Simulation summary

WTaS₃Se [P3m1], neutral interstitial copper, pure-element reservoirs, 36-atom supercell / rVV10 / energy of formation 1.50 eV